{"formula": "bare Si(001)-2×1 surface", "case": "reaction Te (adatom) + Si (top layer) → Te (top layer) + Si (adatom) (an adatom's exchange into the top layer), 2.36 nm² cell", "xc": "RPBE//r2SCAN+rVV10", "remark": "not checked against measurements; a structure isn't fully relaxed", "barrier height [eV]": 1.99, "activation energy for the back reaction [eV]": 1.22}
{"formula": "surface-hydroxylated m-HfO2(-111) (2.3 OH_t and 2.3 OH_br per nm²)", "case": "surface Hf atom (bonded to 6 O, and to O of the adsorbate; 1.7 Å below the adsorbate-free surface's top heavy atom) beside the adsorbed product of the step O-HfCl3* + H2O → O-HfCl2(OH)* + HCl (earlier: HfCl4 binds at O-H and loses Cl as HCl), coverage 0.76 per nm²", "xc": "r2SCAN ΔSCF on r2SCAN+rVV10 geometries", "remark": "its lab check passed, but had no case like this; its calibration, in a metal, may not carry over; the product may have lower forms; less sure for a transition metal in a compound", "Hf 4f7/2 BE (vs. E_vac of the adsorbate-free surface, one-point calibration to experiment) [eV]": 21.41}
{"formula": "ZnO", "case": "Cu replacing Zn (Cu_Zn), charge +1, spin 1, about C1 symmetry, nucleus: Zn with 4 O at 1.95 to 2.04 Å, 3.21 Å from the atom with the most spin, mean of 3 alike", "xc": "DD-PBE0 on HSE06 geometries", "CQ(⁶⁷Zn) [MHz]": 11.4, "N↑ − N↓ in the atom's Voronoi cell [electrons]": 0.003}
{"formula": "H interstitial in low-density amorphous InGaZnO4 (5.53 g/cm³)", "case": "168-atom sample no. 7, Fermi level at the conduction band minimum, against ½H2", "xc": "r2SCAN", "remark": "a learned potential made the glass; the activation energy is too high, to judge by measurements", "formation energy of the most stable site plus percolation barrier for migration, charge +1 [eV]": 0.11}
{"formula": "Xe + Pb system (two neutral atoms in free space)", "case": "lowest electronic state found, head-on collision, by centre-of-mass energy", "xc": "scalar-relativistic CCSD(T)", "remark": "not checked against measurements; lacks spin-orbit coupling, which matters here", "r_min(E = 1 eV) [Å]": 2.632, "r_min(E = 3 eV) [Å]": 2.355, "r_min(E = 10 eV) [Å]": 2.013, "r_min(E = 30 eV) [Å]": 1.687, "r_min(E = 100 eV) [Å]": 1.342}
{"formula": "amorphous In-Zn oxide (In:Zn = 1:2)", "case": "Zn atom (bonded to 4 O at 1.91 to 2.07 Å), defect-free, quenched sample 1", "xc": "LAK on r2SCAN geometries", "remark": "such values missed their lab check; a learned potential made the glass; the sign means little, as η is near 1", "⁶⁷Zn quadrupolar coupling constant C_Q [MHz]": 20.4}
{"formula": "a free-standing (-101) film of 16 cation layers cut from monoclinic (P21/c) ZrO2", "case": "bare", "xc": "one-shot HSE06 on r2SCAN+rVV10 orbitals and geometries", "remark": "not checked against measurements; the k-mesh can miss a band edge", "electron affinity from the bulk CBM, averaged over both surfaces [eV]": 1.98}
{"formula": "an O vacancy in amorphous In-Ga oxide (In:Ga = 1:2)", "case": "180-atom sample no. 5", "xc": "r2SCAN + transition-state theory", "remark": "a learned potential made the glass; not checked against measurements", "base-10 logarithm of the defect diffusivity in cm²/s at 100 °C, Fermi energy at the conduction band edge, with trapping at charge 0": -14.3, "base-10 logarithm of the defect diffusivity in cm²/s at 200 °C, Fermi energy at the conduction band edge, with trapping at charge 0": -11.9, "base-10 logarithm of the defect diffusivity in cm²/s at 300 °C, Fermi energy at the conduction band edge, with trapping at charge 0": -10.3, "base-10 logarithm of the defect diffusivity in cm²/s at 400 °C, Fermi energy at the conduction band edge, with trapping at charge 0": -9.2}
{"formula": "Al + Cs system (two neutral atoms in free space)", "case": "lowest electronic state found, head-on collision, by centre-of-mass energy", "xc": "scalar-relativistic PBE0", "remark": "not checked against measurements", "r_min(E = 1000 eV) [Å]": 0.554, "r_min(E = 3000 eV) [Å]": 0.3706}
{"formula": "Si", "case": "Au substitutional (Au_Si), net spin 2 μB at charge +1 and 1 μB at charge 0", "xc": "HISS", "remark": "the spin is unsure; such values missed their lab check", "FWHM at 0 K of the luminescence from electron capture by a centre of charge +1 [eV]": 0.07, "emission linewidth at 0 K for hole capture by the 0 charge state [eV]": 0.12}
{"formula": "h-BN", "sg": "P63/mmc", "case": "O on N's site, at the measured lattice, charge +1, atom: B with 2 N at 1.41 Å and 1 O at 1.49 Å, 1.5 Å from the defect", "xc": "r2SCAN", "QTAIM atomic charge of B in the ground state [e]": 2.25, "change in B Bader charge relative to the perfect crystal [e]": 0.03}
{"formula": "amorphous SiO2 with 4.1 OH per nm²", "case": "surface O atom (bonded to H and Si, and to Si of the adsorbate; 0.5 Å below the adsorbate-free surface's top heavy atom) beside intact adsorbed SiH2, coverage 0.69 per nm²", "xc": "r2SCAN on r2SCAN+rVV10 geometries", "remark": "one small patch, and a learned potential made the glass; the surface is metastable, as it has a lower form; at best metastable, as a reacted form is lower", "Q_Bader of O (ground state) [e]": -1.53, "O Bader charge (core-hole state, incl. hole charge) [e]": -0.91}
{"formula": "gas-phase dissociative electron attachment e⁻ + HNEtMe → NHEt⁻ + CH3", "case": "parent molecule: ethylmethylamine", "xc": "r2SCAN-D4//ωB97X-D3(BJ)", "remark": "not checked against measurements", "0 K thermochemical threshold energy [eV]": 2.65}
{"formula": "an adlayer of Cp on Mo/N-terminated β-Mo2N(001)", "case": "1.62 nm² cell", "xc": "r2SCAN+rVV10//rev-vdW-DF2", "remark": "not checked against measurements", "E_f per adsorbate at 0.6 nm⁻² (average, referenced to CH4(g) and H2(g)) [eV]": 4.39, "E_f per adsorbate at 1.2 nm⁻² (average, referenced to CH4(g) and H2(g)) [eV]": 4.39, "E_f per adsorbate at 1.9 nm⁻² (average, referenced to CH4(g) and H2(g)) [eV]": 4.40, "E_f per adsorbate at 2.5 nm⁻² (average, referenced to CH4(g) and H2(g)) [eV]": 4.57, "E_f per adsorbate at 3.1 nm⁻² (average, referenced to CH4(g) and H2(g)) [eV]": 4.72, "E_f per adsorbate at 3.7 nm⁻² (average, referenced to CH4(g) and H2(g)) [eV]": 4.84}
{"formula": "Si (Fd-3m) with Te on 1.85% of the Si sites (9.2×10²⁰ cm⁻³)", "case": "periodic array of neutral dopants, at the undoped r2SCAN lattice, no spin-orbit coupling", "xc": "LAK on r2SCAN geometries", "remark": "not checked against measurements", "free electrons per dopant": 2}
{"formula": "N + Cu system (two neutral atoms in free space)", "case": "lowest electronic state found, classical scattering by the repulsive part of the potential, by centre-of-mass energy", "xc": "scalar-relativistic MP2", "remark": "not checked against measurements", "diffusion cross section at 100 eV [Å²]": 2.02, "diffusion cross section at 300 eV [Å²]": 1.15, "diffusion cross section at 1000 eV [Å²]": 0.568, "diffusion cross section at 3000 eV [Å²]": 0.243}